Calculated properties

Experiment gives FePt3 (chemically disordered, Fm-3m) a magnetic anisotropy constant of 0.006 MJ/m³ (film, uniaxial Ku, disordered by ion irradiation). At the DFT-LDA level, L12 FePt3 [Pm-3m] (+1.6% biaxial strain in the (001) plane) (remark: not the ground state; doubtful) shows a MAE (positive for easy axis) of -0.266 meV per atom and a K$_u$ of -3.016 MJ/m³.

According to DFT (PBEsol), IrNi5 [P-62m] (+1.5% biaxial strain in the (0001) plane) (remark: doubtful) has a MAE (positive for easy axis) of 0.171 meV per atom, a K$_u$ of 2.419 MJ/m³ and an orbital magnetic moment μ$_L$ of the most magnetic species of 0.034 μB.